First-principles data

compound, symmetry, theory, remark, formation enthalpy [eV per atom]
AlGaInAs₃, P3m1, MACE-MPA-0 (machine-learned potential), -, -0.33
La7Ni3, P63mc, AM05, doubtful: it includes the strain energy of another functional's geometry, -0.11